DFT results

crystal  space group  system  theory  remark  result
Si(100)-(2×1) with two Cl per dimer, one on each dimer atom  -  reaction Cl* + AsH3 → AsH2* + HCl, 1.18 nm² cell, gas at 10 Pa  transition-state theory on rev-vdW-DF2//r2SCAN+rVV10  this method missed its lab check on sticking probabilities  log10 of the net rate per site in s⁻¹, ignoring competing reactions (150 °C) -11.0; log10 of the net rate per site in s⁻¹, ignoring competing reactions (250 °C) -8.7; log10 of the net rate per site in s⁻¹, ignoring competing reactions (350 °C) -7.1; log10 of the net rate per site in s⁻¹, ignoring competing reactions (450 °C) -5.9
clean Si-terminated MoSi₂(112) surface (C11b)  -  cut with its top layer 0.65 Å above the next (Mo) layer, primitive surface cell  PBEsol + Boltzmann transport  the same calculation in r2SCAN missed its lab check on pure metals  diffuseness 1 - p of electron scattering (share of drift momentum lost, 0 if specular) 0.762; added resistivity times thickness per surface of a thick film (averaged over current directions) 84.54 μΩ cm nm; added resistivity times thickness per surface of a thick film (current along [11-1]) 148.90 μΩ cm nm; added resistivity times thickness per surface of a thick film (current along [1-10]) 21.12 μΩ cm nm; diffuseness 1 - p of electron scattering (share of drift momentum lost, 0 if specular) (before relaxation) 0.790; added resistivity times thickness per surface of a thick film (if it were fully diffuse) 111.00 μΩ cm nm
Pt3Sb2  Ibam  r2SCAN structure, axes c < a < b  LAK + Boltzmann transport with a constant mean free path  the same calculation in r2SCAN missed its lab check; the mean Hall coefficient's sign depends on the scattering that is assumed  ordinary weak-field Hall coefficient at 295 K (negative if electron-like) (field along a) -1.57 ×10⁻¹⁰ m³/C; ordinary weak-field Hall coefficient at 295 K (negative if electron-like) (field along b) -1.23 ×10⁻¹⁰ m³/C; ordinary weak-field Hall coefficient at 295 K (negative if electron-like) (field along c) -1.76 ×10⁻¹⁰ m³/C; ordinary weak-field Hall coefficient at 295 K (negative if electron-like) (averaged over directions) -1.52 ×10⁻¹⁰ m³/C
cerium-doped Pca2_1 HfO₂ (6.25% of cation sites) with the dopants filling neighbouring cation planes perpendicular to the polar c axis successively  -  stress-free, Hf30Ce2O64 cell, uniform polarization reversal with the polar and spacer layers swapping roles  r2SCAN+rVV10  not checked against measurements; another path to the same state is lower  switching barrier 82.7 meV per formula unit
amorphous In-Ga-Zn oxide (In:Ga:Zn = 2:1:2)  -  O atom (bonded to 3 In at 2.02 to 2.18 Å), defect-free, quenched sample 3  r2SCAN with semicore states  such values missed their lab check; a learned potential made the glass  quadrupole coupling C_Q of ¹⁷O 5.49 MHz
P21/c HfO₂ with 6.25% of the cations replaced by Si  -  clamped to the polar phase's (111) plane at -3% biaxial strain, in its own lowest orientation, one quasi-random Hf30Si2O64 cell  r2SCAN+rVV10  the monoclinic phase is strongly distorted  mean Bader charge of Si 3.31 e; mean Bader charge of Hf 2.72 e; mean Bader charge of O -1.38 e
*CH₃C(O)CHCHCHCH + *O → *CH₂C(O)CHCHCHCH + *OH on Ir(211)  -  -  harmonic transition-state theory on RPBE//rev-vdW-DF2  the barrier may be too low, as DFT didn't follow the whole path  log10 of the forward rate constant in s⁻¹ (200 °C, per site at unit coverages) -1.2; log10 of the forward rate constant in s⁻¹ (300 °C, per site at unit coverages) 1.2; log10 of the forward rate constant in s⁻¹ (400 °C, per site at unit coverages) 2.8; log10 of the backward rate constant in s⁻¹ (300 °C, per site at unit coverages) 0.5
C (carbon)  Fd3̄m  substitutional cerium, neutral, 1e20 defects/cm³  HSE06 (partly with r2SCAN force constants) + T-matrix and Boltzmann transport  the same calculation in r2SCAN missed its lab check; from a small supercell, whose images affect the defect strongly  lattice thermal conductivity at 200 K 477 W/(m K); lattice thermal conductivity at 400 K 407 W/(m K); lattice thermal conductivity at 600 K 382 W/(m K)
As DB (AsGaIn back-bonded) near Al₂O₃/In₀.₅Ga₀.₅As(001) with As termination  -  1.4 Å into the In0.5Ga0.5As from interface 2, the lower As-terminated (001) face of In0.5Ga0.5As against Al2O3, total charge 0, reaction: among the atoms of As• + HCl, a step that breaks As-H and forms As-H  RPBE  one path at one site in one model; a more direct path may be much lower; not checked against measurements  energy of the transition state relative to the neutral dangling bond alone and HCl in the gas 1.45 eV
pristine Mo(110)  -  ordered monolayer of the phosphonic acid C8H19O3P (R-PO(OH)2 → RPO3* + H2, R = octyl), 3.58 molecules per nm², 1 per cell  rev-vdW-DF2  this kind of calculation missed its lab check; such changes were mostly too negative  change in work function on coating -1.86 eV
gas-phase electron-impact dissociative ionization e + CHFCl₂ → CHFCl⁺ + Cl + 2e  -  -  PBE0-D3(BJ)//ωB97X-D3(BJ)  -  thermochemical threshold energy at 0 K 11.85 eV
C dangling bond (backed by three Si, a C adatom over a second-layer C) with added H near the interface of SiO2 on the polar faces of 4H-SiC (model 2)  -  0.4 Å into the amorphous SiO2 from interface 1, the Si face, (0001), of 4H-SiC against SiO2  hybrid DFT (HSE06)  one site in one model  net spin moment (charge state 0) 0.00 μB
SiH adsorbed on Si-terminated CoSi2(111)  -  -  rev-vdW-DF2  -  shortest bond from adsorbate Si to surface Si 2.47 Å; shortest bond from adsorbate Si to surface Co 2.50 Å; Si-H bond length within the adsorbate 1.49 Å
amorphous In-Ga-Zn oxide (In:Ga:Zn = 2:1:1)  -  O atom (bonded to 2 In and 2 Zn; 3.39 Å from the defect) at an O vacancy holding one H (charge -1; as H on metal; the missing O was bonded to 1 Ga and 2 Zn; nearest metals Zn at 1.6 Å, Ga at 1.6 Å, Zn at 2.2 Å, Zn at 2.6 Å and In at 3.3 Å)  DFT (r2SCAN)  not checked against measurements; a learned potential made the glass; the structure isn't a minimum in HSE06; it may ionize in a larger cell; metals trap two of the electrons, and in HSE06 such forms are almost never as stable as charge +1; without the cell's charged background, about 0.2 eV higher per unit of positive charge; with the core hole its sign may differ  initial-state O 1s binding-energy shift (relative to its element's mean in the defect-free film) 0.22 eV; initial-state O 1s binding-energy shift (relative to the same atom without the defect) 0.20 eV
cubic indium oxide  -  silver replacing indium, on the 24d site with 6 O neighbours at a mean 2.19 Å  DFT (r2SCAN)  -  distance from the Ag atom to its nearest neighbour, O (charge -1) 2.12 Å; displacement of the Ag atom from the lattice site (charge -1) 0.11 Å
OH-terminated amorphous HfO₂ (6.7 OH nm⁻²)  -  F atom (bonded to 2 Hf of the surface) of reacted XeF2 (split into Xe (with no bond to the surface) and 2 × F (on Hf)), coverage 0.84 per nm²  r2SCAN on r2SCAN+rVV10 geometries  one small patch, and a learned potential made the glass; other products may be lower  Bader charge of F (ground state) -0.77 e; Bader charge of F (with the core hole, counting its charge) -0.02 e; adsorbate's gain of Bader electrons with the core hole (which overstates the charge transfer) 0.23